Zr$_{2}$Pd$_{2}$Au in Cmcm, orthorhombic by r2SCAN meta-GGA => avg. Im ε$_{inter}$ for λ from 800 to 2500 nm 33
ZrCuGeSb in P4/nmm, tetragonal by r2SCAN meta-GGA => avg. Im ε$_{inter}$ for λ from 800 to 2500 nm 31